DFT results

DFT-r2SCAN predicts that a substitutional Ti impurity at the In site in zinc-blende indium monophosphide (charge +1) has a nearest-neighbor Ti–P distance (4 P atoms) of 2.42 angstrom and a stretching force constant between titanium and each of its 4 nearest phosphorus atoms of 6.7 eV/Å².